formula	space group	method	cell volume per atom [Å3/atom]
GaAl5P5N	Cm	DFT-PBE	18.9